Within rVV10, MgNi2Sb (Fm-3m) is found to have an electronic DOS in a window of about ±0.4 eV centered on the Fermi energy of 0.460 states/eV per atom. Within DFT-HSE06, a (010)-oriented surface of AlCuPt4Co2 (Cm) (5.4 Å film) (remark: doubtful: it includes the strain energy of another functional's geometry) is found to have a specific surface energy of 1.8 J m⁻². A (110)-oriented surface of ZnAg2Ca3 (P4/mmm) (7.7 Å film) was studied in r²SCAN+SOC, where its electronic DOS in a window of about ±0.2 eV centered on the Fermi energy equals 0.712 states/eV per atom. CdZnRh4Sc2 (P4/mmm) was studied in BEEF-vdW, where its electronic DOS in a window of about ±0.4 eV centered on the Fermi energy equals 0.520 states/eV per atom.